Computed values

SrCuZnGe2 in P4/nmm, (100) slab, 6.4 Å film by HSE03 (remark: doubtful) → DOS near E_F (about ±0.2 eV) 0.393 states/eV per atom
Co4NiAl5 in P4/mmm, (101) slab, 11.0 Å film by PBEsol → DOS near E_F (about ±0.2 eV) 0.646 states/eV per atom, spin polarization around the Fermi energy -2.76 %, largest single-site spin moment (m_max) 1.319 μB